## Cl at the Σ7 (111) twist grain boundary in fcc Cu, 0.86 at/nm² of solute
RPBE results
remark: the same calculation in r2SCAN missed its lab check
E_seg at the most stable site (reference: most stable site in bulk Cu, negative = bound): -0.50 eV